Simulation summary

[PBEsol] cubic K6OSI2 (Fm-3m, cubic): V/N = 35 A^3/atom
[r²SCAN] rhombohedral TlYS2 (R3m, rhombohedral): V/N = 26 A^3/atom